First-principles data

We ran PBEsol on K2AlInTe4 (No. 121) and found that its mean electronic relative permittivity is 7.361 and its long-wavelength refractive index (mean over directions) is 2.713.